Computed values

Within DFT-HSE06, Cu₂Co₂PtNi (P4/mmm) (+1% biaxial strain in the (001) plane) is found to have a N(E) within ~0.2 eV of EF of 0.363 states/eV per atom, a spin polarization P close to the Fermi level of -34.99 % and a largest local magnetic moment (spin contribution) of 2.363 Bohr magnetons. Within DFT-r2SCAN, Ga₃AsBi₂ (P3m1) is found to have a N(E) within ~0.2 eV of EF of 0.078 states/eV per atom. cotunnite (PbCl2) (Pnma) (at 8 GPa) was studied in DD-r2SCANH, where its computed electronic band gap equals 4.96 eV. Measurements on PbCl2 (orthorhombic, Pnma) at ambient pressure find a band gap of 4.88 eV (298 K). Within HSEsol, Hf₂Mn₃Fe (R3̄m) is found to have a N(E) within ~0.2 eV of EF of 0.269 states/eV per atom, a spin polarization P close to the Fermi level of 50.63 % and a largest local magnetic moment (spin contribution) of 3.733 Bohr magnetons.